| compound | space group | case | theory | remark | result |
|---|---|---|---|---|---|
| YAgMgTe3 | P2_1/m, no. 11 | - | HSE06 with spin–orbit coupling | - | thermopower of the undoped material at 600 K assuming DOS-proportional scattering -418 uV/K; thermopower of the undoped material at 900 K assuming DOS-proportional scattering -408 uV/K |
| post-perovskite NaZnF3 | Cmcm | - | r2SCAN | - | root-mean-square displacement of Na along one axis at 0 K 0.068 Å; root-mean-square displacement of Zn along one axis at 0 K 0.043 Å; root-mean-square displacement of F along one axis at 0 K 0.062 Å |
| Sc4Zr3O12 (scandium zirconate) | P1, no. 1 | - | r2SCAN | signs depend on the cell's orientation | electro-optic coefficient r41 -0.05 pm/V; electro-optic coefficient r21 -0.04 pm/V; electro-optic coefficient r52 -0.04 pm/V; electro-optic coefficient r31 0.02 pm/V; electro-optic coefficient r51 0.01 pm/V; electro-optic coefficient r42 0.01 pm/V |
| MnVO4 | Imma, no. 74 | at 600 K | r2SCAN+U | - | phonon frequency below which 50% of the heat is carried 106 cm-1; phonon frequency below which 90% of the heat is carried 388 cm-1 |
| rhombohedral cesium germanium bromide | - | - | HSE06 with spin–orbit coupling | - | relaxation-time-normalized electrical conductivity of the undoped crystal parallel to the a axis at 900 K 0.00029 ×10¹⁸ per Ω m s; undoped conductivity σ along lattice vector c divided by scattering time τ at 900 K 0.00032 ×10¹⁸ per Ω m s |
| Ca3Ga3TaSi2O14 (CTGS) | P321, no. 150 | - | r2SCAN | - | powder SHG coefficient 0.61 pm/V; largest second-harmonic generation d coefficient for all-parallel polarisations 0.89 pm/V; Miller's delta 0.052 pm/V |
| La4Cu4O4SeS3 | P4mm, no. 99 | - | r2SCAN | - | ω_LO,max 555 cm-1 |
| Co(SO4)F | P-1 | at 600 K | r2SCAN+U | - | grain-interior phonon thermal conductivity parallel to a at 100 nm grain size 1.6 W m⁻¹ K⁻¹; κ_L ∥ b (within one 100 nm grain) 1.6 W m⁻¹ K⁻¹; phonon thermal conductivity in the c direction inside one 100 nm grain 1.9 W m⁻¹ K⁻¹ |
| SrCaZnP2 | Cmc21 | at 300 K | r2SCAN | - | median mean free path of heat carriers 38 nm; median group speed of heat-conducting phonon modes 2.8 km/s; median τ of heat-carrying phonons 12 ps |
| Mg2ZnS3 | Cc, no. 9 | - | r2SCAN | - | index of refraction for b-polarized light 2.056; RI for light linearly polarised in the direction θ = 64° (from z), φ = 0° (from x) 2.057; RI for light linearly polarised in the direction θ = 26° (from z), φ = 180° (from x) 2.066 |
| Li2Sb | P-62c | holes | HSE06 with spin–orbit coupling | - | maximum S²σ/τ at 300 K 1.6 ×10¹⁰ W/(m K² s); maximum S²σ/τ at 600 K 2.1 ×10¹⁰ W/(m K² s); maximum S²σ/τ at 900 K 2.4 ×10¹⁰ W/(m K² s) |
| Na3MgHP2O8 | P-1, no. 2 | electrons | r2SCAN with spin–orbit coupling | - | thermopower at 900 K for a doping level of 1e+18 cm⁻³ -545 uV/K; thermopower at 900 K for a doping level of 1e+19 cm⁻³ -348 uV/K; thermopower at 900 K for a doping level of 1e+20 cm⁻³ -164 uV/K |